Crystal  Theory  Remark  Electron barrier from the first layer into the second layer [eV]
BaTiO3/BaHf0.5Ti0.5O3 heterojunction (substrate: BaTiO3(001))  a dielectric-dependent hybrid+SOC  this method failed a lab check: barrier for electrons  0.630